Computed values

formula; symmetry; case; theory; remark; result; measured
monoclinic monocalcium gallate; C2, no. 5; -; r²SCAN; -; E_f -2.41 eV atom⁻¹; -
tetragonal Li2CaGeSe4; I-42m, no. 121; -; r²SCAN; -; magnetic moment per atom 0.00 μ_B/atom; -
Ba3CrN3; P63/m; (10-12) surface, no spin; r²SCAN; -; surface formation energy 0.62 J m-2; -
orthorhombic intermetallic Y3Ni6Zn5; Immm, no. 71; u: 0.1, j: 0.0, double counting: fixed, bands: r2scan, kelvin: 600; r2SCAN+DMFT at 600 K with U = 0.1 eV, J = 0 eV and a fixed double counting; -; percentage of magnetic-ion-derived states at the poorer edge of the DMFT gap E_g, reported as 0 if E_g is zero or set by a wide band 0.00 %; -
(0001)-oriented trigonal titanium tantalum telluride TiTaTe4 surface; P-3m1, no. 164; -; r2SCAN+rVV10; -; surface formation energy 0.20 J m-2; -
monoclinic intermetallic MnFe6Al3; P21/m, no. 11; -; r²SCAN; -; "max. atomic moment 3.26 μ_B; magnetisation μ_0M 1.65 T; absolute DOS spin polarization at E_F 21 %; energy of the lowest non-ferromagnetic order relative to the ferromagnetic state 26 meV per magnetic atom"; -
orthorhombic manganese cobalt boride MnCoB3; Cmcm, no. 63; -; r²SCAN; -; "volumetric mass density 6.24 g/cc; energy relative to competing phases 186 meV/atom; atomisation energy per atom 5.44 eV atom⁻¹; electronic density of states at the Fermi level N(E_F) 0.28 per eV per atom"; -
(114)-oriented tetragonal titanium aluminum silicide Ti4AlSi7 surface; I-4m2, no. 119; -; r²SCAN; -; surface formation energy 1.79 J m-2; -
Y2ZrN3; C2/m; (10-1) surface; r²SCAN; -; surface formation energy 1.28 J m-2; -
Fe5Ni2; I4/mmm; -; PBEsol+DMFT at 600 K with a fixed double counting, paramagnetic; -; "DMFT gap in the paramagnetic phase 0.0 eV; largest unscreened (instantaneous) local moment along one axis within DMFT 2.59 μ_B; largest long-time local moment (z component, paramagnetic DMFT) 2.25 μ_B"; -
(110)-oriented tetragonal copper beryllium iodide Cu2BeI4 surface; I-42m, no. 121; -; r2SCAN+rVV10; -; surface formation energy 0.28 J m-2; -
hexagonal neodymium ruthenium phosphide Nd5Ru19P12; P-62m, no. 189; -; r²SCAN; -; "volumetric mass density 9.16 g/cc; energy relative to competing phases -22 meV/atom; electronic density of states at the Fermi level N(E_F) 0.45 per eV per atom"; -
(10-10)-oriented hexagonal lithium rubidium molybdate surface; P63, no. 173; -; r²SCAN; -; ionization potential 6.09 eV; -
monoclinic monocalcium silicate; P21/c, no. 14; -; HSE06; -; calculated minimum direct band gap 6.75 eV; -
KAlH4; P4/mmm; (101) surface; r²SCAN; perhaps lowered by a distortion; surface formation energy 0.25 J m-2; -
cubic Li2B12H12; Fm-3, no. 202; -; r²SCAN; -; "volumetric mass density 1.05 g/cc; energy relative to competing phases 52 meV/atom; atomisation energy per atom 4.36 eV atom⁻¹"; Li2B12H12 (cubic, Pa-3): density 1.178 g/cm³ (X-ray density, powder X-ray diffraction)